We ran optB88-vdW on Ba2N (space group R-3m) and found that its mean density of states in a window of roughly ±0.2 eV centred on E_F is 0.634 states/eV per atom and its average v_F is 2.765 10⁵ m/s.
Measurements on Ag (Fm-3m) find a shear modulus of 29 GPa (fcc), a Young's modulus of 78 GPa (approximate), a C11 of 124 GPa (fcc, 298 K) and a C12 of 93 GPa (cubic, single crystal, 298 K, adiabatic). When fcc silver is calculated with r²SCAN, the mean density of states in a window of roughly ±0.2 eV centred on E_F is 0.258 states/eV per atom, the average v_F is 14.71 10⁵ m/s, the G_Hill is 29.95 GPa, the Hill-averaged Young's modulus is 82.03 GPa, the C11 is 126.1 GPa and the C12 is 94.26 GPa.
We ran HSE on tetragonal LaCo2Ga2 (space group #129) and found that its mean density of states in a window of roughly ±0.2 eV centred on E_F is 0.440 states/eV per atom.
We ran revTPSS on tetragonal Zr4MoN4 (space group #87) ((001)-plane biaxial strain: -1.5%) and found that its mean density of states in a window of roughly ±0.2 eV centred on E_F is 0.203 states/eV per atom.